First-principles data

According to r2SCAN+rVV10, K2Ge2O5 (space group Cc) has a V/N of 16.3 Å³/atom. At the r2SCAN level, yavapaiite-type BaZrP₂O₈ shows a V/N of 15.0 Å³/atom.